Simulation summary

Compound & System & Method & Result \\
\hline
gaseous Hf(nBu)Cl3 & - & PBE0-D3(BJ) & Hf-C distance (centre to ligand) 2.161 Å; Hf-Cl distance (centre to ligand) 2.317 Å; intrinsic atomic orbital charge on the central Hf 1.29 e; Bader charge on the central Hf 2.36 e \\
transition state of the gas-phase reaction Hf(CH3)2Cp2 + B(OH)(OSiH3)2 → Hf(OB(OSiH3)2)(CH3)2Cp + CpH & singlet path; second reactant: a molecular model of boron's hydroxyl; surface modeled: silica & ωB97X-D3(BJ) & Hf-C distance (breaking bond) 2.62 Å; Hf-C Mayer bond order (breaking bond) 0.68; H-O distance (breaking bond) 1.25 Å; H-O Mayer bond order (breaking bond) 0.32; Hf-O distance (forming bond) 2.15 Å; Hf-O Mayer bond order (forming bond) 0.47 \\
gas-phase reaction Hf(CH3O)3Cp + cyclo[OSiH2OSiH2OSiH2] → Hf(OSiH2OSiH2OSiH2(cyclo[CHCHCHCHCH]))(CH3O)3 & second reactant: a molecular model of a siloxane ring of three Si; surface modeled: silica & ωB97X-D3(BJ) & Hf-C distance (reacting bond in the first reactant) 2.51 Å; Hf-C Mayer bond order (reacting bond in the first reactant) 1.56; Hirshfeld charge on the Hf in the first reactant 0.73 e; Si-O distance (reacting bond in the second reactant) 1.64 Å; Si-O Mayer bond order (reacting bond in the second reactant) 1.11; Hirshfeld charge on the Si at the reaction site in the second reactant 0.51 e \\
transition state of the gas-phase reaction HfCp2Cl2 + Si(O)(OSiH3)2 → Hf(OSi(OSiH3)2(cyclo[CHCHCHCHCH]))CpCl2 & singlet path; second reactant: a molecular model of a silanone, which is an Si=O; surface modeled: silica & ωB97X-D3(BJ) & Hf-C distance (breaking bond) 2.32 Å; Hf-C Mayer bond order (breaking bond) 0.74; Hf-O distance (forming bond) 3.49 Å; Hf-O Mayer bond order (forming bond) 0.11; Si-C distance (forming bond) 1.97 Å; Si-C Mayer bond order (forming bond) 0.67 \\
gaseous Hf(iPr)(OMe)3 & name: isopropyltrimethoxohafnium & ωB97X-D3(BJ) & Hf-C distance (center to ligand) 2.232 Å; Hf-O distance (center to ligand) 1.930 Å; smallest C-Hf-O angle 104 degrees; largest C-Hf-O angle 105 degrees; O-Hf-O angle 114 degrees \\
the transition state of the gas-phase reaction Hf(CH3)2Cp2 + SiH3NHSiH3 → Hf(N(SiH3)2)(CH3)Cp2 + CH4 & singlet path; second reactant: a molecular model of an imide bridge; surface modeled: silicon nitride & ωB97X-D3(BJ) & Hf-C distance (breaking bond) 2.57 Å; Hf-C Mayer bond order (breaking bond) 0.67; H-N distance (breaking bond) 1.22 Å; H-N Mayer bond order (breaking bond) 0.37; Hf-N distance (forming bond) 2.40 Å; Hf-N Mayer bond order (forming bond) 0.37 \\
gaseous HfEtCl2 & name: dichloro(ethyl)hafnium & ωB97X-D3(BJ) & Hf-C distance (center to ligand) 2.190 Å; Hf-Cl distance (center to ligand) 2.345 Å; smallest C-Hf-Cl angle 113 degrees; largest C-Hf-Cl angle 116 degrees; Cl-Hf-Cl angle 131 degrees \\
gas-phase reaction Hf(CH3O)(MeCp)2(CH3) + Si(OH)(NH2)3 → Hf(OSi(NH2)3)(CH3O)(MeCp)(CH3) + MeCpH & second reactant: a molecular model of a silanol on nitride; surface modeled: silicon nitride; MeCpH: 1-methylcyclopentadiene & ωB97X-D3(BJ) & Hf-C distance (reacting bond in the first reactant) 2.50 Å; Hf-C Mayer bond order (reacting bond in the first reactant) 1.63; Hirshfeld charge on the Hf in the first reactant 0.56 e; H-O distance (reacting bond in the second reactant) 0.96 Å; H-O Mayer bond order (reacting bond in the second reactant) 0.94 \\